Computed values

two-layer pseudowollastonite (calcium metasilicate) [C2/c, no. 15] | r2SCAN | shortest bond length from O to its first coordination sphere: 1.586 angstrom | longest O–X distance (X = first-shell neighbor): 1.665 angstrom
strontium metavanadate [C2/m, no. 12] | r2SCAN | shortest bond length from O to its first coordination sphere: 1.656 angstrom | longest O–X distance (X = first-shell neighbor): 2.072 angstrom
Ba2Nb2O7 (barium niobium oxide) [C2/m, no. 12] | r2SCAN | shortest bond length from O to its first coordination sphere: 1.828 angstrom | longest O–X distance (X = first-shell neighbor): 1.935 angstrom
SrLaO4 (strontium lanthanum oxide) [Cm, no. 8], ε_biax = +1.5% in the (100) plane | r2SCAN (remark: doubtful: two programs disagree under PBEsol) | shortest bond length from O to its first coordination sphere: 1.368 angstrom
Cd2Zr3O8 (cadmium zirconium oxide) [C2/m, no. 12] | r2SCAN | shortest bond length from O to its first coordination sphere: 2.054 angstrom | longest O–X distance (X = first-shell neighbor): 2.371 angstrom
BaPb2V6O18 (barium lead vanadium oxide) [C2, no. 5] | HSE06 | shortest bond length from O to its first coordination sphere: 1.619 angstrom | longest O–X distance (X = first-shell neighbor): 1.807 angstrom
Al3GaO6 (aluminum gallium oxide) [Pc, no. 7] | r2SCAN | shortest bond length from O to its first coordination sphere: 1.848 angstrom | longest O–X distance (X = first-shell neighbor): 2.155 angstrom
monoclinic ZrO2 [P21/c] | r2SCAN | shortest bond length from O to its first coordination sphere: 2.056 angstrom | longest O–X distance (X = first-shell neighbor): 2.265 angstrom
LuWO4 (lutetium tungsten oxide) [P2/c, no. 13] | r2SCAN | shortest bond length from O to its first coordination sphere: 1.852 angstrom | longest O–X distance (X = first-shell neighbor): 2.414 angstrom
beta-oxalic acid (C2H2O4), at 4 GPa | r²SCAN+D3(BJ) (remark: doubtful) | shortest bond length from O to its first coordination sphere: 1.019 angstrom | volume strain ε_V: -12.45 %
Lu2InSn3O6 (lutetium indium tin oxide) [C2/m, no. 12] | r2SCAN | shortest bond length from O to its first coordination sphere: 2.199 angstrom | longest O–X distance (X = first-shell neighbor): 2.295 angstrom
wolframite-type magnesium tungsten oxide [P2/c, no. 13] | r2SCAN | shortest bond length from O to its first coordination sphere: 1.790 angstrom | longest O–X distance (X = first-shell neighbor): 2.139 angstrom
scandium aluminate [P21/m, no. 11] | r2SCAN | shortest bond length from O to its first coordination sphere: 1.755 angstrom | longest O–X distance (X = first-shell neighbor): 2.175 angstrom
tellurium dioxide [C2, no. 5], at 1.5 GPa | PBEsol (remark: doubtful) | shortest bond length from O to its first coordination sphere: 1.919 angstrom
monoclinic bismuth trioxide | r2SCAN | shortest bond length from O to its first coordination sphere: 2.125 angstrom | longest O–X distance (X = first-shell neighbor): 2.638 angstrom
tricalcium tungstate [C2/m, no. 12] | r2SCAN | shortest bond length from O to its first coordination sphere: 1.922 angstrom | longest O–X distance (X = first-shell neighbor): 1.927 angstrom
vanadia [P-1, no. 2], +2% [100] uniaxial strain, lateral dimensions fixed | rVV10 (remark: doubtful) | shortest bond length from O to its first coordination sphere: 1.599 angstrom
β-TaNO [P21/c, no. 14] | r2SCAN | shortest bond length from O to its first coordination sphere: 2.008 angstrom | longest O–X distance (X = first-shell neighbor): 2.161 angstrom
calcium tungsten oxide [P2/c, no. 13] | r2SCAN | shortest bond length from O to its first coordination sphere: 1.778 angstrom | longest O–X distance (X = first-shell neighbor): 2.384 angstrom
bismuth tetroxide [C2/c, no. 15] | r2SCAN | shortest bond length from O to its first coordination sphere: 2.090 angstrom | longest O–X distance (X = first-shell neighbor): 2.312 angstrom
gallium niobate [C2/m, no. 12] | r2SCAN | shortest bond length from O to its first coordination sphere: 1.795 angstrom | longest O–X distance (X = first-shell neighbor): 2.188 angstrom
sodium zinc arsenate [I-4, no. 82], uniaxial strain ε = -1% along [100] | r2SCAN (remark: doubtful: two programs disagree under PBEsol) | shortest bond length from O to its first coordination sphere: 1.692 angstrom | longest O–X distance (X = first-shell neighbor): 1.693 angstrom
Rb2Li2ThO4 (rubidium lithium thorium oxide) [C2/m, no. 12] | r2SCAN | shortest bond length from O to its first coordination sphere: 1.928 angstrom | longest O–X distance (X = first-shell neighbor): 2.303 angstrom
monoclinic aluminium niobate, +3% [010] uniaxial strain, lateral dimensions fixed | r2SCAN (remark: doubtful: two programs disagree under PBEsol) | shortest bond length from O to its first coordination sphere: 1.796 angstrom